Simulation summary

Crystal, Symmetry, Case, Functional, Mean density of states in a window of roughly ±0.4 eV centred on E_F [states/eV per atom]
Pt4SSe5Te2, P1, "Se_Pt (q = 0) (site 4 of 4), 24-atom cell", rVV10, 0.327
TiTa2Nb2C4, Cm, -, rev-vdW-DF2, 0.421
ZrRhAl5, P4/mmm, "Rh_i (q = 0), 28-atom cell", GGA-PBEsol, 0.313
HfTiVTa2C5, Pm, -, optB88-vdW, 0.334
ordered Ge1.5Si5.5C, P1, "Va_Si (q = 0) (site 9 of 11), 32-atom cell", r²SCAN, 0.142
LaZrPd6, P4/mmm, "Va_Pd (q = 0) (next to 8 Pd and 4 Zr), 32-atom cell", r²SCAN, 0.185
Chevrel-phase Mo6BiSe8, -, -, OFR2, 0.401
A15 Nb3Ir, -, -, WC+SOC, 0.789